Simulation summary

| Crystal | Space group | Theory | Result |
|---|---|---|---|
| ZnHg2S3 | Cc | PET-OMat-S (machine-learned potential) | volume 24 Å³ per atom |
| MoNAs | Cmc21 | r2SCAN | density 8.143 g/cm³; mean distance to the nearest neighbour 2.003 Å; lattice constant a 3.048 Å; lattice constant b 10.40 Å; lattice constant c 4.757 Å; mean distance from the N site to its 5 nearest neighbours 2.167 Å |